Task: estimate the r2SCAN ΔSCF on r2SCAN+rVV10 geometries result for a Hf atom (bonded to 2 Cl and 10 C) of gaseous dichlorobis(cyclopentadienyl)hafnium (HfCp2Cl2) (isolated molecule) (remark: its lab check passed, but lacked some of these elements; its calibration, in a metal, may not carry over; less sure for a transition metal in a compound).
Answer: core-level Hf 4f7/2 binding energy (from the vacuum level, calibrated to one measured line) 22.21 eV

Q: What does r2SCAN give for O vacancy near the amorphous Al$_2$O$_3$/amorphous InGaZn$_4$O$_7$ interface (0.1 Å into the amorphous Al2O3 from interface 1) (remark: one site in one model; one charge is only metastable; the same calculation in HSE06 missed its lab check)?
A: The transition level above valence band of amorphous InGaZn4O7 (+1/0) is 1.35 eV.

Q: What does ωB97M-V without VV10//ωB97X-D3(BJ) give for gaseous TaI2 (name: tantalum diiodide) (remark: a ground state's spin is unsure)?
A: The dipole moment is 0.00 D.

Task: estimate the ωB97M-V//ωB97X-D3(BJ) result for the gas-phase ion-pair dissociation e⁻ + HfCl$_4$(NH$_3$) → HfCl$_3$(NH$_3$)⁺ + Cl⁻ + e⁻ (remark: not checked against measurements).
Answer: thermochemical threshold energy at 0 K 7.45 eV

Task: estimate the rev-vdW-DF2 result for O elimination from cyclo[CH(O)CH$_2$CH$_2$CHCHCH]* on Mo(110) to give chd* + O* (chd: 1,3-cyclohexadiene) (remark: not checked against measurements).
Answer: reaction energy (each species adsorbed separately) -1.32 eV

Q: What does r2SCAN-D4//ωB97X-D3(BJ) give for the gas-phase ion-pair dissociation e⁻ + MoCl$_2$Br → MoClBr⁺ + Cl⁻ + e⁻ (remark: not checked against measurements)?
A: The thermochemical threshold energy at 0 K is 8.87 eV.

Q: What does r2SCAN+rVV10 give for the reaction Si-O + HBr → Si-Br + H-O of one molecule with one Si-O bond in glassy SiO$_2$ (at one 1.63 Å bond picked for a low transition state, with the attacked Si bonded to 4 O, and the leaving O to 2 Si at an angle of 122° to the bond) (remark: a learned potential made the glass)?
A: The zero-point correction to the energy of the molecule beside the bond before it reacts (relative to the free gas and the empty glass) is 0.02 eV and the zero-point correction to the reaction energy (from the free gas and the empty glass) is 0.12 eV.

Task: estimate the r2SCAN result for interstitial C in ZrN in Fm-3m (C takes a site of N and pushes that atom out, under 1 bar each of CH4 and H2, if no compound forms) (remark: not checked against measurements).
Answer: log10 of the solubility in C atoms per host atom (100 °C) -60.9, log10 of the solubility in C atoms per host atom (400 °C) -31.2 and log10 of the solubility in C atoms per host atom (800 °C) -17.2

Task: estimate the LAK result for an a-HfO$_2$ dielectric layer contacted on both sides by TaN(001) (interface 1) (remark: one small model of the interface; the same calculation in HSE06 failed its lab check on electron barriers).
Answer: hole barrier from the Fermi level to the oxide's VBM 3.64 eV

Task: estimate the r2SCAN result for GaAs (F-43m) with Sn on 1.56% of the Ga sites (3.4×10²⁰ cm⁻³) (periodic array of neutral dopants, at the undoped r2SCAN lattice, no spin-orbit coupling) (remark: the same calculation in HSE06 missed its lab check; the sampled k-points may miss some valleys).
Answer: rise of the absorption edge (undoped host with as many electrons in jellium) 0.663 eV, optical effective mass (undoped host with as many electrons in jellium) 0.176 m_e and unscreened plasma energy (undoped host with as many electrons in jellium) 1.64 eV

Task: estimate the HSE06 on r2SCAN geometries result for a Ga atom (bonded to 4 O; to 5 O without the defect; 3.12 Å from the defect) at interstitial H (charge -1; as a hydroxyl; nearest metals Ga at 2.5 Å, In at 2.6 Å, Ga at 2.7 Å, Ga at 3.0 Å and Ga at 3.1 Å) in a-In-Ga-O (cation ratio In:Ga = 1:5) (remark: such values missed their lab check; a learned potential made the glass; metals trap two of the electrons, and in HSE06 such forms are almost never as stable as charge +1; the sign means little, as η is near 1).
Answer: quadrupole coupling C_Q of ⁷¹Ga -25.9 MHz

Task: estimate the ωB97M-V//ωB97X-D3(BJ) result for the gas-phase dissociation Ir(C5Me5)(cod) → Ir(cod) + C5Me5 (cod: 1,5-cyclooctadiene) (remark: not checked against measurements).
Answer: bond dissociation energy at 0 K 5.19 eV

Task: estimate the ωB97M-V//ωB97X-D3(BJ) result for the gas-phase dissociation 1,3,5-C6H3F3⁻ → C6H2F3⁻ (SMILES Fc1[c]c(F)cc(F)c1) + H (parent molecule: 1,3,5-trifluorobenzene) (remark: not checked against measurements; the ion is at best metastable).
Answer: dissociation energy at 0 K 1.86 eV

Q: What does rev-vdW-DF2 give for the band of the Si-H stretch of SiH bonded to three Si (2 modes per cell) at the reacting site before the step PH3(g) → PH2* + H* (at two bonded surface atoms (bare Si and bare Si)) on otherwise H-terminated Si(110) (1.3 nm² cell)?
A: The mean length of the stretching bonds is 1.509 Å.

Task: estimate the PBEsol (partly with r2SCAN force constants) + T-matrix and Boltzmann transport result for hydrogen in an interstitial position in hexagonal GaN (charge -1, no free-carrier scattering, 1e20 defects/cm³, averaged over directions) (remark: the same calculation in r2SCAN missed its lab check on dopants that give free carriers; the defect's scattering is probably a little low).
Answer: lattice thermal conductivity at 300 K (free paths limited by boundaries to 20 nm) 17.6 W/(m K), lattice thermal conductivity at 300 K (free paths limited by boundaries to 100 nm) 42.7 W/(m K) and lattice thermal conductivity at 300 K (free paths limited by boundaries to 1000 nm) 88.2 W/(m K)

Q: What does r2SCAN+rVV10 give for a freestanding ZnO thin film with (0001) orientation and 7 cation layers derived from the wurtzite structure (P63mc) (bare) (remark: not checked against measurements)?
A: The spacing between cation layers 1 and 2 (counted from the polarization's positive face) is 2.502 Å, the spacing between cation layers 2 and 3 (counted from the polarization's positive face) is 2.546 Å, the spacing between cation layers 3 and 4 (counted from the polarization's positive face) is 2.545 Å, the spacing between cation layers 4 and 5 (counted from the polarization's positive face) is 2.545 Å, the spacing between cation layers 5 and 6 (counted from the polarization's positive face) is 2.548 Å and the spacing between cation layers 6 and 7 (counted from the polarization's positive face) is 2.562 Å.